Computed values

Compound & Symmetry & Theory & Lattice constant a [Å] & Lattice constant b [Å] & Lattice constant c [Å] & Density [g/cm³] & Mean distance to the nearest neighbour [Å] & Shortest distance from Al to its first shell of neighbours [Å] \\
\hline
NbTaAl$_2$N$_4$O$_2$ & P1, triclinic & GGA-PBE & 5.451 & 5.833 & 5.842 & 4.170 & 1.837 & 1.770 \\